Simulation summary

PBE+D3(BJ) predicts that a sheet of BiCaFS2 (P4/nmm, No. 129) (2-layer stack) has a mean distance to the nearest neighbour of 2.508 Å, a height between the outermost atoms of 24.57 Å and a mean spacing of the layers of 13.75 Å. DFT-LDA gives a sheet of CdTeMoO6 (P-421m) (2 layers) an electron affinity of 5.36 eV. GGA-PBE predicts that Ni2Pd3PtSi3 (Amm2, No. 38) has an energy of formation of -0.53 eV/atom. PET-MAD-S 1.6 (machine-learned potential) gives the (100) surface of Pd2PtCo3O6 (C2/m) (6.3 Å film) a surface energy of 2.67 J/m2. PBE0 gives the neutral C vacancy (V_C) in CCaN2 (R-3m, No. 166) (52-atom supercell) a calculated gap between filled and empty levels of 3.549 eV, a net spin moment of the cell of 2 μB and a largest spin moment on one atom of 0.354 μB. LAK predicts that ordered W0.5Mo0.5O3 (Pmc2_1, No. 26) has a hole mass (harmonic mean over directions) of 1.708 m_e. vdW-DF gives P substituting for O (site 2 of 4) in LaYNb2O8 (C2) (6.25% P) a net spin moment of the cell of 1 μB and a largest spin moment on one atom of 0.517 μB. PET-OMAD-S (machine-learned potential) predicts that VWC (Pmn21) has an energy of formation of -0.36 eV/atom.